Computed values

With PBEsol+D3(BJ), we obtain for the (11-20) surface of InGaAsBi (space group R3m) (11.0 Å film) an IP of 4.40 eV.